DFT results

* Tl2HgSnTe4 (No. 121): hybrid DFT (HSE06) computed energy band gap 0.70 eV
* PtAlO4 (No. 109): PBE0 computed energy band gap 0.90 eV